crystal	symmetry	method	remark	formation energy [eV atom⁻¹]
Mn2CoGa intermetallic	F-43m	OFR2	doubtful: the run may have ended in a false, metastable or unconverged electronic or spin state	-0.05
HfZrMoPd	P4mm	SevenNet-0 (machine-learned potential)	doubtful: it relaxed to a cell whose proportions differ from the given one's by over 8%	-0.52
Zr2NiPb intermetallic	P2_1/m	HSE06	-	-0.30
MoNi2Ru intermetallic	P4/mmm	BEEF-vdW	-	0.11
lithium thallium gallium telluride (Li2TlGaTe4)	I-4	HSE06	doubtful: it includes the strain energy of another functional's geometry	-0.65
Mg3MoW2Rh6 intermetallic	Cmmm	optB88-vdW	doubtful: it includes the strain energy of another functional's geometry	-0.36
Mg5ZnSe6	Cm	r2SCAN	-	-1.36
H2LiO3PS	Cm	HSE06	-	-1.54